DFT results

Compound & Case & Theory & Remark & Result \\
\hline
CH$_2$CO* decomposition to CH$_2$* + CO* on an Ni-terminated δ-Ni$_2$Si(100) slab with axes labelled so that b < a < c & - & harmonic transition-state theory on r2SCAN+rVV10//rev-vdW-DF2 & the same calculation in rev-vdW-DF2 missed its lab check on barriers & base-10 logarithm of the forward reaction rate constant in s⁻¹ at 200 °C 11.4; base-10 logarithm of the forward reaction rate constant in s⁻¹ at 300 °C 11.7; base-10 logarithm of the forward reaction rate constant in s⁻¹ at 400 °C 11.9; base-10 logarithm of the per-site reverse rate constant in s⁻¹ at 300 °C and unit coverages 5.7; log10 of the reactive sticking coefficient at 300 °C 0.0 \\
α-AlF3(01-12) at its fivefold site & reaction Al* + 3 F* + CO(g) → Al vacancy + AlF3(CO)(g) at a top Al atom (originally bonded to 5 F), 1.92 nm² cell & RPBE//r2SCAN+rVV10 & not checked against measurements & overall reaction energy per atom removed 2.73 eV \\
Si-N bond-breaking reaction in wet etching of silicon nitride (modeled as a Si(NH$_2$)$_3$-NH$_2$ cluster) by aqueous OH⁻ with N(CH$_3$)$_4$⁺ & 3 further explicit waters, etchant at 1 mol/L, its parts already together, associative path & LC-ωPBE-D3(BJ)/SMD//B3LYP-D4 & this method missed its lab check; ωB97M-V's Si-N barriers are far below those from measured etch rates & Δ‡G at 25 °C (greatest increase from the reactants or any preceding local minimum) 71.3 kJ mol⁻¹; log10 of the Eyring rate constant per bond (s⁻¹) at 25 °C and 1 M preassociated etchant 0.3 \\
amorphous SiO$_2$ surface bearing 4.1 OH groups per nm² & reaction O-H* + RuO4 → O-RuO3(OH)* at a full inhibitor layer of trimethoxy(propyl)silane (bound by Si(nPr)(OMe)3 + H* → SiC5H13O2* + CH4O; 2.8 per nm²), 1.45 nm² cell, gas at 10 Pa & transition-state theory on HSE06-D3(BJ)//r2SCAN+rVV10 & not checked against measurements; an unconfirmed saddle; one patch of a glass that a learned potential made; the slab has a lower form; with estimated vibrations & lg(k/s⁻¹) for the reaction starting from the adsorbed state, 250 °C -8.8 \\
gas-phase reaction CH3F → CH3 + F & - & a collision-limit estimate on PBE0-D3(BJ) with Lindemann falloff & not checked against measurements & decadic logarithm of the maximum rate coefficient in s⁻¹ at 300 °C in 100 Pa of N$_2$ -27.5 \\
loss of one H atom from adsorbed SiHCH3 to the surface, forming SiCH3* and H*, on Si-terminated MoSi2(112) in the tetragonal phase & - & optB88-vdW//rev-vdW-DF2 & not checked against measurements; the surface itself rearranges & ΔE$_r$ (each adsorbed species calculated separately) -0.17 eV \\
amorphous Al$_2$O$_3$ surface bearing 7.2 OH groups per nm² & reaction [C5H9O2]* + MoO2Cl2 → Cl* + [C5H9O2]MoO2Cl at a full inhibitor layer of pivalic acid (bound by tBuCOOH + OH* → C5H9O2* + H2O; 3.6 per nm²), less one molecule per cell,, 1.11 nm² cell, gas at 10 Pa & transition-state theory on rev-vdW-DF2//r2SCAN+rVV10 & not checked against measurements; from a constrained structure, not a true saddle; one patch of a glass that a learned potential made; the products lie above the transition state; the slab has a lower form; with estimated vibrations & log10 of the net turnover frequency in s⁻¹ at 250 °C, neglecting competing reactions -12.2; log10 of the net turnover frequency in s⁻¹ at 400 °C, neglecting competing reactions -9.5; log10 of the net turnover frequency in s⁻¹ at 550 °C, neglecting competing reactions -7.8 \\
CH$_4$(ads) on Ru(0001) & - & rev-vdW-DF2 & this method missed its lab check on binding energies & harmonic-oscillator adsorption free energy at 10 Pa, 200 °C 0.66 eV; harmonic-oscillator adsorption free energy at 10 Pa, 300 °C 0.81 eV; harmonic-oscillator adsorption free energy at 10 Pa, 400 °C 0.96 eV \\
Si in place of one W atom 3.1 Å below the Si-terminated tetragonal WSi2(112) surface & Si relaxes off the site & rev-vdW-DF2 & a host atom moved far off its site & height of Si relative to the top atomic plane of the clean surface -1.65 Å; off-center displacement of Si 1.48 Å; shortest distance from the Si atom to another Si atom 2.41 Å; shortest d(Si–W) 2.52 Å; q$_{Bader}$(Si) -0.08 e; largest shift in a host atom's position 1.44 Å \\
an O vacancy in amorphous In-Zn oxide (In:Zn = 1:3) & 153-atom sample no. 4 & DD-PBE0 + transition-state theory with r2SCAN prefactors & a learned potential made the glass; not checked against measurements & activation energy for defect diffusion (charge +2, 100–400 °C) 1.11 eV; log10 of the diffusion pre-exponential factor D$_0$ in cm²/s, charge state +2, 100 to 400 °C -3.0 \\
reaction Ru(C6H6)(chd)* → Ru(cyclo[CCHCHCHCHCH])(chd)* + H* on Al-terminated RuAl(100) & chd: 1,3-cyclohexadiene & RPBE//rev-vdW-DF2 & this method puts whole depositions too far uphill & ΔE$_r$ (each adsorbed species calculated separately) -1.28 eV \\
unpassivated NiO(100) surface & reaction Ni* + 2 Hhfac(g) → Ni vacancy holding 2 H + Ni(hfac)2(g) at a top Ni atom (originally bonded to 5 O), 1.38 nm² cell & HSE06-D3(BJ)//r2SCAN+rVV10 & r2SCAN+rVV10 missed its lab check on which materials etch; a structure isn't fully relaxed; another spin state is close in energy & overall reaction energy per atom removed 0.24 eV \\